Calculated properties

diamond cubic Si (Fd-3m), Sn on Si's site next to interstitial Ni, charge +1, spin 1/2, about Cs symmetry, nucleus: Si with 4 Si at 2.36 Å, 5.9 Å from the atom with the most spin, mean of 2 alike by PBEsol on HSE06 geometries (remark: sensitive to the k-mesh; the isotropic part lacks core polarization) => ²⁹Si isotropic hyperfine coupling constant -4.04 MHz, ²⁹Si anisotropic hyperfine parameter b (with A∥ = a + 2b) -2.15 MHz